First-principles data

Formula  Space group  System  Functional  Remark  Result
ordered Sc0.8In0.2N  Immm, No. 71  +1.5% isotropic strain within the (100) plane  GGA-PBEsol  -  hole mass (harmonic mean over directions) 0.493 m_e; energy relative to the unstrained cell 6.913 meV/atom; mean in-plane stress, positive in tension 6.535 GPa
zinc-blende indium(III) nitride  -  -2% isotropic strain within the (001) plane  PET-OMat-S (machine-learned potential)  -  energy relative to the unstrained cell 6.030 meV/atom; mean in-plane stress, positive in tension -3.051 GPa
KLi6BiO6  R-3m  +1.5% uniaxial strain along [1-100], other dimensions held  GLLB-SC  -  mean electron mass 0.67 electron masses
KLaTi2O6 (potassium lanthanum titanium oxide)  I-42m, No. 121  +1.5% isotropic strain within the (001) plane  PET-OMat-S (machine-learned potential)  -  energy relative to the unstrained cell 4.920 meV/atom; mean in-plane stress, positive in tension 4.229 GPa
SbTiNbO6  P-1, No. 2  -  GGA-PBEsol  -  hole mass (harmonic mean over directions) 0.931 m_e
ordered In0.75Ga0.25Se0.75S0.25  -  2D form, ε_biax = -1.2% in plane  r²SCAN  doubtful  ionization potential 6.18 eV
TiW2NbC4 (titanium tungsten niobium carbide)  Pmm2, No. 25  under 5 GPa pressure  r²SCAN  -  lattice constant a 2.955 Å; lattice constant b 5.610 Å; lattice constant c 5.148 Å; density 10.83 g/cm³; mean distance to the nearest neighbour 2.179 Å
HfMn4Al8  I4/mmm  +1.5% shear strain between [110] and [001]  GGA-PBE  -  mean distance to the nearest neighbour 2.544 Å; shortest distance from Al to its first shell of neighbours 2.494 Å; longest distance from Al to its first shell of neighbours 3.174 Å
ordered In0.5Ga0.5S0.25Se0.75  P3m1, No. 156  -  r²SCAN+D3(BJ)-ATM  -  energy of formation -0.68 eV per atom
Cu6Sn5  C2/c  +1.5% biaxial strain in the (001) plane  WC  -  density of states within about 0.4 eV of the Fermi level 0.334 states/eV per atom
In3AsSb2  I4/mmm, No. 139  -4.5% isotropic strain within the (001) plane  GGA-PBE  -  strain normal to the (001) plane 5.907 %
ScGe2SbSe5  P3m1, No. 156  -  LDA  -  volume 22.6 Å³ per atom
ordered Ta0.5Nb0.5N  Imm2, No. 44  -1.5% isotropic strain within the (001) plane  HSE06@PBE  -  calculated band gap 0.85 eV
Hf6S10TeSe  -  2D form, ε_biax = +1% in plane  GGA-PBE  -  ionization potential 5.78 eV
VNbS4 (vanadium niobium sulfide)  -  2D form, -1% uniaxial strain along the shortest lattice vector  WC  -  density of states within about 0.2 eV of the Fermi level 0.595 states/eV per atom; spin polarisation near the Fermi level -24.97 %; largest spin moment on one atom 0.836 μB
SrZrCO  P3m1, No. 156  -  GGA-PBEsol  -  energy of formation -1.45 eV per atom